Computed values

crystal, theory, remark, activation barrier from the separately adsorbed reactants [eV]
surface reaction CCHCHCHCCH2CH2CO* + O* ⟶ CCHCHCHCCHCH2CO* + OH* on the Rh(111) slab, RPBE//rev-vdW-DF2, -, 1.32
the reaction CH3C(CH)C(CH)CH3* + O* → CH3C(C)C(CH)CH3* + OH* on Ru(10-11), RPBE//rev-vdW-DF2, -, 1.19
surface reaction MoCl2* + H* ⟶ MoCl* + HCl* on the Mo(321) slab, RPBE//rev-vdW-DF2, "the barrier may be far too high, as the path may not begin at the reactant's lowest pose; probably too high; only an estimate, as no saddle converged; the top lies below the separated reactants or products", 2.26
surface reaction CH3C* + O* ⟶ CH2C* + OH* on the Ir(211) slab, r²SCAN+rVV10//rev-vdW-DF2, the same calculation in rev-vdW-DF2 missed its lab check, 1.30
*Al(CH3CH(CH2)CH3)3 + *CuI → *Al(CH3CH(CH2)CH3)3I + *Cu over θ-CuAl2(001) (Al-terminated), r²SCAN+rVV10//rev-vdW-DF2, "the same calculation in rev-vdW-DF2 missed its lab check; only an estimate, as no saddle converged; further bonds break past the saddle", 1.79